Q: What does r²SCAN give for orthorhombic PtNi₂Al₃ in Pmmm?
A: The length of lattice vector a is 2.941 Å, the lattice parameter b is 5.848 Å and the c is 8.831 Å.

Task: estimate the PET-OMat-S (machine-learned potential) result for orthorhombic ScWO₄ in Cmmm (remark: doubtful: it relaxed to a cell whose proportions differ from the given one's by over 8%; without LO-TO splitting).
Answer: highest optical phonon frequency at Γ 786 cm^-1